DFT (r2SCAN) run on lithium potassium molybdate (KLiMoO₄) (Cc) finished: total magnetic moment per atom = 0.00 μB per atom
DFT (r2SCAN) run on rubidium fluorosilicate (Rb₂SiF₆) (Fm3̄m) finished: calculated band gap = 8.29 eV